Simulation summary

## AlB3PSb2As (Pm)
optPBE-vdW results
remark: doubtful: it includes the strain energy of another functional's geometry
energy relative to the composition-weighted average of AlB3PAs3 and AlB3PSb3 in their Pm forms: -44.82 meV per atom

## Al2B6P2Sb5As (Cm)
PET-MAD-S 1.6 (machine-learned potential) results
remark: doubtful: the cell and its end members may not have kept one structure
energy relative to the composition-weighted average of AlB3PAs3 and AlB3PSb3 in their Pm forms: -25.11 meV per atom